DFT results

rev-vdW-DF2 predicts that solid Pd(C8H8NO)2 (C8H8NO has SMILES CC([O-])=Cc1ccccn1) (molecular crystal, space group P21/c, 2 formula units per primitive cell) has a mean Pd-O bond length of 2.002 Å, a mean Pd-N bond length of 2.058 Å, a shortest intermolecular C-H contact of 2.64 Å, a shortest intermolecular C-C contact of 3.30 Å, a shortest intermolecular H-H contact of 2.22 Å and a shortest intermolecular Pd-C contact of 3.50 Å.